Calculated properties

Calculations on N on O's site with added H near the interface of amorphous SiO2 on amorphous InGaZnO4 (3.0 Å into the amorphous InGaZnO4 from interface 1) with HISS (remark: one site in one model; includes a wider rearrangement of the stack; an unsure charge correction; its depth differs with its charge; the passivant doesn't stay bonded at the defect; not checked against measurements) yield a binding energy E_b referenced to an isolated H atom, positive for a bound state, with the defect charge unchanged at +3 of 2.85 eV.
With r2SCAN, we obtain for O on N's site with added H near the interface of Al2SiO5 on GaN(0001) (4.1 Å into the GaN from interface 1, the Ga face, (0001), of GaN against Al2SiO5) (remark: one site in one model; its depth differs with its charge; not checked against measurements) an E_b vs. free H atom (E_F = E_V of GaN, positive when bound) of 2.66 eV and a BE w.r.t. free H atom (positive = bound, midgap E_F in GaN) of 1.48 eV.
With r2SCAN, we obtain for Ga-site W with added H close to the a-HfO2/a-InGaZnO4 interface (z = 1.4 Å into amorphous InGaZnO4, with z = 0 at interface 1) (remark: one site in one model; includes a wider rearrangement of the stack; not checked against measurements) a binding energy E_b referenced to an isolated H atom, positive for a bound state, with the defect charge unchanged at +3 of 2.27 eV.
Calculations on B_Si + H near the SiO2/Si(001) interface (model 2) (in the silicon, 2.8 Å away from interface 1) with r2SCAN (remark: one site in one model; includes a wider rearrangement of the stack; not checked against measurements) yield a binding energy E_b referenced to an isolated H atom, positive for a bound state, with the defect charge unchanged at -1 of 1.68 eV, a BE relative to gas-phase atomic H (E_F − E_V = 0 in Si, positive = favorable binding) of 2.38 eV, an E_bind (isolated H atom reference, E_F = E_V + E_g/2 of Si, > 0 if bound) of 2.00 eV and a H binding energy with respect to the isolated atom, Fermi energy at the conduction-band edge of Si (positive if binding is favourable) of 1.68 eV.
Calculations on a V_O–H complex near the a-Al2O3/β-Ga2O3(-201) interface (z = 5.0 Å into amorphous Al2O3, with z = 0 at interface 1) with HSE06 (remark: one site in one model; a lower structure may be missing; the passivant doesn't stay bonded at the defect; not checked against measurements) yield a binding energy (positive if bound) relative to a free H atom (Fermi level at the VBM of β-Ga2O3) of 5.08 eV and a binding energy (positive if bound) relative to a free H atom (Fermi level at mid-gap of β-Ga2O3) of 2.99 eV.
Calculations on a normal Ge–Ge bond with one extra H near the interface of Ge(001) with nitrided GeO2 (in the germanium, 1.1 Å away from interface 2) with HISS (remark: one site in one model; its rebonding leaves an atom further out short of a bond; the passivant doesn't stay bonded at the defect; not checked against measurements) yield a binding energy E_b referenced to an isolated H atom, positive for a bound state, with the defect charge unchanged at +1 of 3.90 eV.
Calculations on an N vacancy with added H near the interface of pseudomorphic Al0.25Ga0.75N on GaN(0001) (1.0 Å into the Al0.25Ga0.75N from interface 1, the Ga face, (0001), of GaN against Al0.25Ga0.75N) with HSE06 (remark: one site in one model; the passivant doesn't stay bonded at the defect; its depth differs with its charge; not checked against measurements) yield a binding energy E_b referenced to an isolated H atom, positive for a bound state, with the defect charge unchanged at +3 of 1.76 eV.
With r2SCAN, we obtain for Al on Si's site with added H near the interface of nitrided SiO2 on 4H-SiC(11-20) (2.1 Å from interface 1, 4H-SiC side) (remark: one site in one model; its depth differs with its charge; not checked against measurements) a binding energy E_b referenced to an isolated H atom, positive for a bound state, with the defect charge unchanged at 0 of 4.05 eV, a H binding energy E_b (vs. free atom, positive = bound, E_F at the 4H-SiC VBM) of 4.05 eV, a binding energy with respect to free atomic hydrogen for a mid-gap Fermi level in 4H-SiC (positive means favourable) of 2.83 eV and an energy cost of removing the bound H as a free atom with E_F at the conduction band edge of 4H-SiC of 1.53 eV.
With r2SCAN, we obtain for O-site N with added H close to the a-Al2O3/a-InGaZn4O7 interface (z = 6.4 Å into amorphous InGaZn4O7, with z = 0 at interface 1) (remark: one site in one model; a nearby site is lower; a lower state of another sort isn't counted; includes a wider rearrangement of the stack; an unsure charge correction; not checked against measurements) a binding energy of H relative to a free H atom (positive if bound), Fermi level at the VBM of amorphous InGaZn4O7 of 4.07 eV.
Calculations on O-site C with added H close to the a-HfO2/a-In2O3 interface (z = 6.4 Å into amorphous In2O3, with z = 0 at interface 1) with HISS (remark: one site in one model; includes a wider rearrangement of the stack; an unsure charge correction; not checked against measurements) yield a binding energy E_b referenced to an isolated H atom, positive for a bound state, with the defect charge unchanged at +5 of 4.49 eV and a binding energy E_b referenced to an isolated H atom, positive for a bound state, with the defect charge unchanged at +4 of -1.50 eV.
With r2SCAN, we obtain for an N dangling bond (backed by two Si) with added H near the interface of Si3N4 on the polar faces of Al0.25Ga0.75N (2.6 Å into the amorphous Si3N4 from interface 2, the N face, (000-1), of Al0.25Ga0.75N against Si3N4) (remark: one site in one model; a lower structure may be missing; a form with H as a separate proton is probably lower; not checked against measurements) a binding energy E_b referenced to an isolated H atom, positive for a bound state, with the defect charge unchanged at 0 of 4.10 eV and an E_b vs. free H atom (E_F = E_V of Al0.25Ga0.75N, positive when bound) of 2.74 eV.
Calculations on an N vacancy with added H near the interface of SiO2 on the polar faces of GaN (1.3 Å into the GaN from interface 1, the Ga face, (0001), of GaN against SiO2) with HSE06 (remark: one site in one model; the defect moves or rebonds away from this site; includes a wider rearrangement of the stack; an unsure charge correction; the passivant doesn't stay bonded at the defect; its depth differs with its charge; not checked against measurements) yield an E_b vs. free H atom (E_F = E_V of GaN, positive when bound) of 3.18 eV.